Formula & System & Functional & Remark & Overall energy barrier (largest increase from any state to a subsequent one, including desorption) [eV] \\
\hline
amorphous SiO2 with 2.1 OSiMe3 and 2.1 OH per nm² & etch step (*O)3Si(OH) + HF(g) + NH3(g) → (*O)2SiF(OH) + *OH + NH3(g) (HF breaking the Si-O back bond, with NH3 as the proton's relay), at the Si that starts bonded to O at 1.60, O at 1.61, O at 1.62 and O at 1.65 Å, whose 1.61 Å bond breaks, 1.45 nm² cell & HSE06-D3(BJ)//r²SCAN+rVV10 with a CCSD(T) cluster correction & r2SCAN+rVV10 missed its lab check on barriers; a better way to the gas may need less; a lower path may exist; a proton is already shared or passed in the adsorbed state; one patch of a glass that a learned potential made; one site of one small amorphous model & 2.06 \\